formula & space group & system & functional & remark & result \\
\hline
otherwise bare Si(001)-(2×1) strained +3.0% in plane & - & reaction H* + H* → H2(g) (recombinative desorption) at neighbouring atoms of two dimers in one row (Si-H and Si-H), 2.51 nm² cell & rev-vdW-DF2//r2SCAN+rVV10 & r2SCAN+rVV10 missed its lab check on barriers; a bare dimer is flat rather than buckled in some state; on this stretched face a flat dimer may be lower & activation barrier 1.98 eV; reverse barrier (from the adsorbed products) 0.19 eV \\
F_O in a-InGaZnO$_{4}$ & - & at an O site originally bonded to Zn at 1.97 Å, In at 2.06 Å, In at 2.20 Å, In at 2.21 Å & DD-PBE0 & a learned potential made the glass; not checked against measurements; one site in one model; the ion has left its site, so it's more like an interstitial near a neutral vacancy & transition level below conduction band (+1/-1) 0.42 eV \\
ordered Hf$_{0.5}$Zr$_{0.5}$O$_{2}$ & #2 & H$_\text{i}$ center, an ordered alloy & HSE06 & - & distance from the H atom to its nearest neighbour, O (charge +1) 0.98 Å; distance from the H atom to its nearest neighbour, Hf (charge -1) 2.01 Å \\
Ta(CH3C(CH2)(CH3)N) adsorbed on N-terminated ε-TaN(10-11) & - & - & rev-vdW-DF2 & - & shortest bond from adsorbate Ta to surface N 1.98 Å; shortest bond from adsorbate Ta to surface Ta 2.76 Å; shortest bond from adsorbate C to surface Ta 2.33 Å; shortest bond from adsorbate H to surface Ta 2.16 Å; shortest bond from adsorbate N to surface Ta 2.25 Å; longest C-C bond length within the adsorbate 1.57 Å \\
gas-phase dissociative electron attachment e⁻ + SiEtCl2 → SiEtCl⁻ + Cl & - & - & PBE0-D3(BJ)//ωB97X-D3(BJ) & not checked against measurements & thermochemical threshold energy at 0 K 2.56 eV \\
the reaction Ru(PF3)5(g) + 15 CH3CH(CH3)OH(g) → Ru(s) + 15 CH3C(CH3)O(g) + 5 PH3(g) + 15 HF(g) & - & - & ωB97M-V with measured sublimation enthalpies & this method missed its lab check & reaction enthalpy at 298 K 18.78 eV \\
surface reaction CH$_{3}$NCH$_{2}$(a) → CH$_{3}$NCH(a) + H(a) on the Si termination of TiSi(210) (unit cell axes b < c < a) & - & - & rev-vdW-DF2 & not checked against measurements & reaction energy (each species adsorbed separately) 0.25 eV \\
amorphous In-Ga oxide (In:Ga = 1:1) & - & O atom (bonded to 2 In and 2 Ga; to 2 In and 1 Ga without the defect; 3.41 Å from the defect) at interstitial H (charge -1; as a hydroxyl; nearest metals In at 2.4 Å, In at 2.5 Å, Ga at 2.8 Å, In at 2.9 Å and In at 3.0 Å) & r2SCAN & such values missed their lab check; a learned potential made the glass; it may ionize in a larger cell; metals trap two of the electrons, and in HSE06 such forms are almost never as stable as charge +1; includes a lasting rearrangement of the glass & quadrupole coupling C_Q of ¹⁷O 1.69 MHz; field-gradient asymmetry η 0.53 \\